Simulation summary

Cu4Zn (C2/m) by r2SCAN -> minimum Cu–Cu interatomic distance 2.53 Å, closest Cu–Zn contact distance 2.56 Å
Ni3Y2Zn (P63/mmc) by r2SCAN -> electric field gradient (EFG) V_zz at zinc nuclei -4.33 ×10²¹ V/m², asymmetry parameter of the electric field gradient at Zn 0.00, absolute value of eQV_zz/h at the zinc nucleus 12.8 MHz, frequency of the uppermost Zn NQR line 3.84 MHz
gadolinium digermanate (Gd2Ge2O7) (C2/m) by r²SCAN shifted to the HSE06 gap -> n_∞ 1.79, electronic part of the relative permittivity (ε_el) 3.22, real refractive index (589 nm) 1.82, long-wavelength birefringence 0.045, birefringence (λ = 589 nm) 0.047, V-number 50 [observed: Gd2Ge2O7 (phase not stated): refractive index = 1.922]
Na3Rh2Se6V (C2/m) by r²SCAN shifted to the HSE06 gap -> n_∞ 3.03, electronic part of the relative permittivity (ε_el) 9.15, real refractive index (589 nm) 3.08, long-wavelength birefringence 0.536, birefringence (λ = 589 nm) 0.132, optical absorption edge at 1 μm⁻¹ (direct transitions only) 1.67 eV